DFT results

| Compound | Space group | Method | Shear modulus [GPa] | Young's modulus [GPa] | Poisson ratio | Density [g/cm³] | Hydrostatic bulk modulus [GPa] | Universal anisotropy index |
|---|---|---|---|---|---|---|---|---|
| Mg3Au4In7 | C2/m | r2SCAN | 14.0 | 39.0 | 0.39 | 8.88 | 57.2 | 0.58 |
| CaSn2Y | Pmc2_1 | r2SCAN | 33.9 | 84.5 | 0.25 | 5.31 | 55.3 | 0.27 |